Computed values

hexagonal RbZnAs in P63/mmc, No. 194 | vdW-DF-cx | mh* (harmonic average over directions): 0.079 m0 | VRH shear modulus G: 20.18 GPa | aggregate Young's modulus Y (VRH): 49.34 GPa | c11: 91.50 GPa | c12: 30.34 GPa
wurtzite InAs in P63mc, +0.8% uniaxial strain along [0001] | vdW-DF2 | lowest optical-branch frequency at the BZ center (negative for an imaginary mode): 39.07 cm^-1